DFT results

- GaZn2Ca3 in P-3m1, +0.5% biaxial strain in the (10-10) plane: DFT-r2SCAN V/N 24.6 Å³/atom
- In4AlAs5 in Cm: DFT-HSE06 formation enthalpy -0.42 eV atom⁻¹
- TiCu2MgSe4 in I-4, on the lattice of MgCu2TiS4: TASK calculated bandgap 1.30 eV
- K2NiF4-type SnSr2O4 in I4/mmm, -2% uniaxial strain along [110]: HSE06+BSE n at 589 nm including e–h interaction 2.020
- WB4 in Immm: DFT (LDA) density of states within about 0.2 eV of the Fermi energy 0.084 states/eV per atom
- ilmenite-type SnCdO3, -2.4% uniaxial strain along [1-100]: DFT-HSE06 (remark: doubtful) direction-averaged hole mass mh (harmonic mean) 2.472 m₀
- GaAl3P3Bi in R3m: DFT (LDA) (remark: doubtful: the gap is so narrow that the bands may be inverted) direction-averaged hole mass mh (harmonic mean) 0.225 m₀
- HgZnCdMgTe4 in Pmm2: DFT-PBEsol direction-averaged hole mass mh (harmonic mean) 0.171 m₀
- RhBaO6Br in P312: DFT-PBEsol (remark: doubtful: two programs disagree under PBEsol) electron effective mass 2.47 m₀
- C5H5FBrN in P21/m: HSE06+D3 ρ_calc 1.816 g/cm^3, average nearest-neighbor distance 1.191 angstrom, a-axis lattice constant 6.629 angstrom, b lattice parameter 6.106 angstrom, cell length c 8.390 angstrom, β angle of the conventional unit cell 106.6 deg
- TlInF6 in R-3: DFT-r2SCAN formation enthalpy -2.39 eV atom⁻¹
- ZrGa6 in Fm-3m: DFT-HSE06 density of states within about 0.2 eV of the Fermi energy 0.358 states/eV per atom